Computed values

[hybrid DFT (HSE06)] Al3Ga4InP8 (Pm), Ge on the Ga site (site 3 of 3), on 1 of 8 sublattice sites (remark: doubtful: it includes the strain energy of another functional's geometry): ΔE_sub = 1.95 eV
[DFT (LDA)] Pd2ScY (P4/mmm), (110) surface plane, thickness t = 9.5 Å (remark: doubtful: it includes the strain energy of another functional's geometry): E_surf = 1.27 J/m^2
[PET-OMat-S (machine-learned potential)] CoAuIn3 (P3m1): ΔEf = -0.05 eV/atom
[PET-OMat-S (machine-learned potential)] GaInS2 (I4/mcm), neutral missing S atom, relative to the pure elements, supercell of 32 atoms: E_f = 2.21 eV